DFT results

transition-state theory on rev-vdW-DF2//r2SCAN+rVV10 gives the reaction HfCpCl3 → C5H4Cl3Hf* + H* (by C-H scission; HfCpCl3 = trichloro(cyclopentadienyl)hafnium) at a full inhibitor layer of butanethiol (bound by BuSH → C4H9S* + ½ H2; 5.7 per nm²), less one molecule per cell, on clean Ru(0001) surface (lateral cell area 1.57 nm², under 10 Pa of gas) (remark: not checked against measurements; an unconfirmed saddle; assumes that the H is carried off; with estimated vibrations) a base-10 logarithm of the per-site net rate in s⁻¹ at 150 °C, assuming no competing reactions of -11.4, a base-10 logarithm of the per-site net rate in s⁻¹ at 250 °C, assuming no competing reactions of -9.6 and a base-10 logarithm of the per-site net rate in s⁻¹ at 350 °C, assuming no competing reactions of -8.3. transition-state theory on HSE06-D3(BJ)//r2SCAN+rVV10 gives the reaction [C2H2N3]* + Mo(CO)6 → [C2H2N3]Mo(CO)5* + CO at a full inhibitor layer of 1,2,4-triazole (bound by triazole + NH2* → C2H2N3* + NH3; 3.4 per nm²) on amorphous Si3N4 with surface densities of 4.3 NH2 and 4.3 NH per nm² (lateral cell area 1.16 nm², under 10 Pa of gas) (remark: not checked against measurements; its edge-sharing tetrahedra may be unusually reactive; one patch of a glass that a learned potential made; the slab has a lower form; with estimated vibrations) a base-10 logarithm of the per-site net rate in s⁻¹ at 150 °C, assuming no competing reactions of -7.8, a base-10 logarithm of the per-site net rate in s⁻¹ at 250 °C, assuming no competing reactions of -6.2 and a base-10 logarithm of the per-site net rate in s⁻¹ at 350 °C, assuming no competing reactions of -5.1. transition-state theory on optB88-vdW//r2SCAN+rVV10 gives the reaction C-H* + RuO4 → C-(RuO4·H)* at a full inhibitor layer of octylphosphonic acid (bound by OctPO3H2 + OH* → PC8H18O3* + H2O; 0.7 per nm²) on methylated amorphous SiO2 with 2.8 × 10¹⁴ Si-CH3/cm² and 1.4 × 10¹⁴ OH/cm² (SiOCH model) (lateral cell area 1.45 nm², under 10 Pa of gas) (remark: not checked against measurements; an unconfirmed saddle; one patch of a glass that a learned potential made; the slab may have a lower form; with estimated vibrations) a base-10 logarithm of the per-site net rate in s⁻¹ at 150 °C, assuming no competing reactions of -7.9, a base-10 logarithm of the per-site net rate in s⁻¹ at 250 °C, assuming no competing reactions of -6.5 and a base-10 logarithm of the per-site net rate in s⁻¹ at 350 °C, assuming no competing reactions of -6.9. transition-state theory on HSE06-D3(BJ)//r2SCAN+rVV10 gives the reaction Ru(tmm)(CO)3 → Ru(tmm)(CO)2* + CO (Ru(tmm)(CO)3 = tricarbonyl(trimethylenemethane)ruthenium) at a full inhibitor layer of aniline (bound by aniline + OH* → C6H6N* + H2O; 4.5 per nm²), less one molecule per cell, on amorphous Al2O3 with 7.2 OH/nm² (lateral cell area 1.11 nm², under 10 Pa of gas) (remark: not checked against measurements; from a constrained structure, not a true saddle; one patch of a glass that a learned potential made; the final products' energy is unknown; the slab has a lower form; with estimated vibrations) a base-10 logarithm of the per-site net rate in s⁻¹ at 150 °C, assuming no competing reactions of -40.9, a base-10 logarithm of the per-site net rate in s⁻¹ at 250 °C, assuming no competing reactions of -33.2 and a base-10 logarithm of the per-site net rate in s⁻¹ at 350 °C, assuming no competing reactions of -27.9. transition-state theory on optB88-vdW//r2SCAN+rVV10 predicts that the reaction HfCp(NMe2)3 → C11H22HfN3* + H* (by C-H scission; HfCp(NMe2)3 = (cyclopentadienyl)tris(dimethylamido)hafnium) at a full inhibitor layer of methanethiol (bound by MeSH → CH3S* + ½ H2; 8.1 per nm²) on clean W(110) surface (lateral cell area 1.48 nm², under 10 Pa of gas) (remark: not checked against measurements; a product has no bond to the surface, and might desorb; with estimated vibrations) has a base-10 logarithm of the per-site net rate in s⁻¹ at 150 °C, assuming no competing reactions of -41.2, a base-10 logarithm of the per-site net rate in s⁻¹ at 250 °C, assuming no competing reactions of -34.7 and a base-10 logarithm of the per-site net rate in s⁻¹ at 350 °C, assuming no competing reactions of -30.3. transition-state theory on rev-vdW-DF2//r2SCAN+rVV10 predicts that the reaction Hf(NMe2)4 → HfC8H24N4(H)* (in which the surface's O-H bond parts, with what it took from the surface in brackets; Hf(NMe2)4 = tetrakis(dimethylamido)hafnium) at a full inhibitor layer of benzenethiol (bound by PhSH + OH* → C6H5S* + H2O; 4.2 per nm²), less one molecule per cell, on amorphous HfO2 with 6.7 OH/nm² (lateral cell area 1.19 nm², under 10 Pa of gas) (remark: not checked against measurements; an unconfirmed saddle; one patch of a glass that a learned potential made; the product can fall back, so it assumes a further step that takes 1 s; with estimated vibrations) has a base-10 logarithm of the per-site net rate in s⁻¹ at 150 °C, assuming no competing reactions of -5.7, a base-10 logarithm of the per-site net rate in s⁻¹ at 250 °C, assuming no competing reactions of -8.6 and a base-10 logarithm of the per-site net rate in s⁻¹ at 350 °C, assuming no competing reactions of -10.5.